First-principles data

excess hydrogen atom in a-Cu₆₀Zr₄₀, in one cell, at the highest saddle of the easiest endless path, with nearby atoms Cu 1.70, Zr 2.01, Zr 2.06 Å away, without zero-point energy | r2SCAN (remark: this method missed its lab check on diffusion barriers; for H in metallic glasses such barriers are mostly above the measured ones; a learned potential made the glass) | E_a for permeation from H₂(g) per atom: -0.15 eV | diffusion energy barrier: 0.75 eV
P-4m2 Si₃Ge with 3.8×10²⁰ Pb atoms/cm³ occupying 1.04% of the Si positions, ordered alloy, periodic array of neutral dopants, site beside 2 Si and 2 Ge, at the undoped r2SCAN lattice, site symmetry mm2, no spin-orbit coupling | LAK on r2SCAN geometries (remark: the same calculation in HSE06 missed its lab check; another form is close in energy, and other methods may prefer it) | calculated change in the gap between the host-like VBM and CBM on doping: -0.045 eV
amorphous GeS2, reaction Ge-S + H2 → Ge-H + H-S of one molecule with one Ge-S bond, at one 2.25 Å bond picked for a low transition state, with the attacked Ge bonded to 4 S, and the leaving S to 2 Ge at an angle of 104° to the bond | r2SCAN+rVV10 (remark: barely checked against measurements; a learned potential made the glass; other bonds change too; probably about 0.2 eV too low, to judge by coupled cluster on molecules; the highest of 2 saddles; the molecule is no longer intact at the start; a higher saddle may lie on the way) | barrier height from the molecule's lowest-energy configuration adjacent to the bond: 0.81 eV
an O vacancy with added N near the interface of amorphous Al2O3 on monolayer MoS2, 1.5 Å into the amorphous Al2O3 from interface 1 | HISS (remark: one site in one model; includes a wider rearrangement of the stack; a lower structure may be missing; the defect moves or rebonds away from this site; its depth differs with its charge; not checked against measurements) | energy released on binding a free N atom, with the defect in charge state +2 both before and after: 1.01 eV | passivation energy relative to a free N atom (positive for binding), E_F at the valence-band edge of monolayer MoS₂: 1.01 eV
reaction Ni(CO)4* → Ni(CO)3* + CO* on Ni-terminated δ-Ni2Si(100) (axes b < a < c) precovered with 5.7 CH3 per nm², 1.05 nm² cell | rev-vdW-DF2 (remark: the layer rearranges into a higher form than its reference, and a lower one may exist; the saddle is mainly another motion than the bond's breaking) | d_TS(Ni-C), breaking bond: 2.82 Å | transition-state imaginary-mode wavenumber with immobile slab atoms, sign dropped: 18 cm-1 | net QTAIM charge on the adsorbate in the transition state: -0.48 e | zero-point energy correction to the forward activation energy: 0.00 eV
HfB2 [P6/mmm], interstitial F, most stable site, F next to 3 Hf and 8 B, F taken from HF with release of H2 | PBEsol on rescaled r2SCAN geometries (remark: not checked against measurements) | solution energy E_sol excluding zero-point energy: 6.10 eV | ZPE-corrected solution energy (ZPE from r2SCAN): 6.08 eV
Sn_5 on clean TaC(100), unreacted with the surface | PBEsol (remark: the same calculation in r2SCAN+rVV10 missed its lab check; a larger cell may hold a lower, longer shape) | heaped or upright form energy, taken relative to the flat-lying form: 0.75 eV
Si dangling bond (backed by two Si and one O) with added S near the interface of SiO2 on Si0.75Ge0.25(001) strained to Si, 0.8 Å into the Si0.75Ge0.25 from interface 2 | r2SCAN (remark: one site in one model; shallow levels aren't counted; a lower structure may be missing; the passivant also bonds to other atoms) | stable charge state at the VBM of Si₀.₇₅Ge₀.₂₅: 1 e | equilibrium charge state with E_F at the conduction band edge of Si₀.₇₅Ge₀.₂₅: -1 e
monoclinic HfO₂, W interstitial defect, net spin 1 μB at charge +5 and 0 μB at charge +4 | HISS (remark: the spin is unsure; an unsure charge correction; the host also self-traps holes; such values missed their lab check) | classical (Franck-Condon) emission energy for radiative hole capture at charge +4: 1.45 eV | vertical absorption energy for exciting a valence band electron to the defect at charge +5: 3.26 eV
gaseous TaF2Cl2, name: dichlorodifluorotantalum | G0W0@ωB97X-D3(BJ)//ωB97X-D3(BJ) (remark: not checked against measurements) | ionisation energy of occupied level 13, counted from the highest, degenerate levels grouped: 25.2 eV | ionisation energy of occupied level 14, counted from the highest, degenerate levels grouped: 36.1 eV | ionisation energy of occupied level 15, counted from the highest, degenerate levels grouped: 36.9 eV
R3m-phase InGaZnO₄ doped on the In site at V/(V + In) = 11.1 at.% (1.4×10²¹ V atoms/cm³), crystal with Ga and Zn in separate layers, periodic array of neutral dopants, at the undoped r2SCAN lattice, site symmetry m, no spin-orbit coupling | r2SCAN (remark: not checked against measurements; another form is close in energy, and other methods may prefer it; the relaxation didn't fully converge; other states lie between the host-like edges) | calculated energy gap between the highest occupied and lowest unoccupied bands of the doped cell on the k-point mesh: 0.247 eV
fluorinated monoclinic ZrO2(001), with 7.5 bridging F per nm², etch step *ZrF2 + *O + HF(g) + H2O(g) → *ZrF2-F + *O-H + H2O(g) (HF splitting its H-F bond over ZrF2 and O, with H2O as the proton's relay), 1.07 nm² cell | r2SCAN+rVV10 | slab valence band maximum (VBM) including surface states, relative to vacuum, before reaction: -8.13 eV | lowest unoccupied level of the slab relative to the vacuum level before reaction: -3.71 eV | E_HOMO of the reacted slab (E_vac = 0, any gas product removed): -8.20 eV | lowest unoccupied energy level of the slab relative to vacuum after the reaction step and removal of any gaseous product: -3.79 eV